DFT results

substrate-free ZrO2 film 6 cation layers thick, cut parallel to the (010) plane of the monoclinic P21/c crystal, NH3 coverage of 1 per 27 Å² on each side by r²SCAN+rVV10 (remark: not checked against measurements; sensitive to the arrangement of H) => absolute vacuum-level difference between the two surfaces 0.00 eV, IE shift vs. bare film (from bulk Ev, avg. of both faces) -1.41 eV
a free-standing (100) film of 6 cation layers cut from polar orthorhombic (Pca21) HfO2, polar axis c, with 1 HCl taken up on each face per 25 Å² cell by r²SCAN+rVV10 (remark: not checked against measurements; sensitive to the arrangement of H) => absolute vacuum-level difference between the two surfaces 0.00 eV, IE shift vs. bare film (from bulk Ev, avg. of both faces) 0.45 eV
substrate-free Hf0.5Zr0.5O2 film 8 cation layers thick, cut parallel to the (-101) plane of the monoclinic P21/c crystal, Hf/Zr alternating plane by plane, after adsorption of 3 NH3 per side per 35 Å² cell by PBEsol on r²SCAN+rVV10 geometries (remark: not checked against measurements; some molecules are loosely bound and turn easily; sensitive to the arrangement of H) => absolute vacuum-level difference between the two surfaces 0.00 eV
a free-standing (100) film of 6 cation layers cut from β (C2/m) Ga2O3, indexed on a 12.2 × 3.0 × 5.8 Å cell, 2×1 cell, with 2 HF taken up on each face per 35 Å² cell by LDA on r²SCAN+rVV10 geometries (remark: not checked against measurements; sensitive to the arrangement of H) => absolute vacuum-level difference between the two surfaces 0.01 eV
unsupported 4-cation-layer slab model of the rutile (P42/mnm) TiO2 (110) surface, 2×1 surface supercell (38 Å²), each surface carrying 2 substitutional NH on O sites by HSE06 on r²SCAN+rVV10 geometries (remark: not checked against measurements; sensitive to the arrangement of H) => absolute vacuum-level difference between the two surfaces 0.00 eV, IE shift vs. bare film (from bulk Ev, avg. of both faces) -1.71 eV